First-principles data

Compound & Symmetry & Method & Maximum Γ-point phonon frequency ω$_{max}$ (r²SCAN, no non-analytic term correction) [cm-1] & Highest lattice vibrational frequency from the r2SCAN meta-GGA [cm-1] \\
\hline
NaMo3S3 & P63/m & r²SCAN, harmonic & 358 & 364 \\